Formula, Method, Remark, Result
an O vacancy holding one H in amorphous Ga-Zn oxide (Ga:Zn = 5:1), HSE06 hybrid DFT, a learned potential made the glass; not checked against measurements, "site-to-site standard deviation of the minimum single-hop barrier from metal-bound H to a hydroxyl, q = +1 0.26 eV; lowest single-hop barrier, standard deviation over sites (q = +1, H moves among the metals) 0.54 eV"
H interstitial in 1:3:2 (In:Ga:Zn) amorphous In-Ga-Zn oxide, HISS, a learned potential made the glass; not checked against measurements; in r2SCAN it would probably ionise first at some sites, "lowest single-hop barrier, standard deviation over sites (q = -1, H moves among the metals) 0.40 eV"